Simulation summary

α-cristobalite SiO2(101) with 4.9 single silanols per nm², reaction O-SiH2(SiH3)* + NH3 → O-SiH2(NH2)* + SiH4 (co-reactant's ligand exchange; following O-H* + Si3H8 → O-SiH2(SiH3)* + SiH4; the grafted Si is bonded to one O of the surface), 1.63 nm² cell
functional: transition-state theory on r2SCAN+rVV10
remark: this method missed its lab check on barriers; a higher saddle may lie on the way
log10 of the rate of crossing the barrier in s⁻¹ (from the gas at 1 Torr, per free site, 100 °C): -10.3
log10 of the rate of crossing the barrier in s⁻¹ (from the gas at 1 Torr, per free site, 200 °C): -7.7
log10 of the rate of crossing the barrier in s⁻¹ (from the gas at 1 Torr, per free site, 300 °C): -6.1
log10 of the rate of crossing the barrier in s⁻¹ (from the gas at 1 Torr, per free site, 400 °C): -4.9
log10 of the rate constant of crossing the barrier in s⁻¹ (from the adsorbed state, 100 °C): -9.8
log10 of the rate constant of crossing the barrier in s⁻¹ (from the adsorbed state, 200 °C): -5.3